Simulation summary

RuNbN2 (P4/mmm), pressurized to 9 GPa
functional: DFT (PBE)
average DOS within approximately ±0.2 eV of the Fermi level: 0.506 states/eV per atom
Fermi velocity averaged over the Fermi surface: 4.145 10⁵ m/s

SiWO5 (Amm2)
functional: DFT (PBEsol)
ΔE_f: -2.1 eV per atom